According to PBEsol ΔSCF on r2SCAN+rVV10 geometries, a surface In atom (bonded to 4 O, and to Cl of the adsorbate; 1.4 Å below the adsorbate-free surface's top heavy atom) beside intact adsorbed Si2Cl6 on amorphous InGaZnO4 with 6.9 OH per nm² (coverage 0.86 per nm²) (remark: its lab check passed, but had no case like this; one small patch, and a learned potential made the glass; the surface is metastable, as it has a lower form; at best metastable, as a reacted form is lower; a bond of the surface opens) has a core-level In 3d5/2 binding-energy shift (relative to the substrate's own line) of 1.04 eV.

According to PBEsol ΔSCF on r2SCAN+rVV10 geometries, an In atom (bonded to 3 C, and to N of the surface) of intact adsorbed InMe3 on silicon (100) surface (2×1) whose dimers each carry one hydrogen atom and one NH₂ group, with all the groups on the same side of the row (0.85 nm⁻² coverage) (remark: not checked against measurements) has a core-level In 3d5/2 binding-energy shift (relative to In bonded to 3 C in gaseous InMe3) of -2.71 eV.